Simulation summary

## Ag9Zn2Ga (P4/mmm), substitutional indium impurity at the zinc site (InZn), 1-in-4 replacement
GGA-PBEsol results
density of states N(E) averaged over approximately E_F ± 0.4 eV: 0.298 states/eV per atom

## MoFe4 (I4/m), neutral Fe-on-Mo antisite, 25-atom cell, Mo-rich
PET-OMat-S (machine-learned potential) results
ΔE_f: -0.2 eV

## Ti2TaAl3 (Cmmm), (010) surface, 17.8 Å film
GGA-PBEsol results
work function Φ: 4.0 eV

## Ti3NbMoAl3 (P4mm), Ga substituting for Al (next to 4 Al, 4 Nb and 4 Ti), 1 in 12
optB88-vdW results
remark: doubtful: it includes the strain energy of another functional's geometry
energy of substitution: -0.1 eV

## ScHf3Ir12 (P4/mmm), neutral vacant iridium site (VIr) (site 3 of 5), simulation box of 32 atoms
r²SCAN results
average outward displacement of the defect's nearest neighbors: -0.026 Å
largest displacement of a host atom: 0.059 Å

## VMnFeAl (F-43m), (110) surface, 8.0 Å film
vdW-DF2 results
remark: doubtful
work function Φ: 4.5 eV

## Rb2KNbO4 (I-42m)
r2SCAN+rVV10 results
calculated largest energy gap near the Fermi level: 3.642 eV
calculated E_LUMO − E_HOMO: 3.642 eV

## HfZr3Nb, (010) slab, roughly 14 angstroms thick, using the ordered phase's crystallographic axes
HSE03 results
calculated band gap: 0.0 eV